Calculated properties

- mercury chromium oxide Hg₂CrO₄ in No. 15, same cell size and shape as Hg₂MoO₄: PBEsol calculated smallest valence-to-conduction band gap at the same k-point 0.629 eV
- S₅Se₃Ta₂W₂ in No. 8: optB88-vdW formation energy per atom -0.99 eV per atom
- manganese bromide MnBr₂ in No. 12, pressurized to 1.5 GPa: WC magnetic moment 0.00 μB per atom
- Pb2TiZrO6 in I4mm: PBEsol (remark: without LO-TO splitting) highest phonon wavenumber at q = 0 (without LO–TO splitting) 801 cm^-1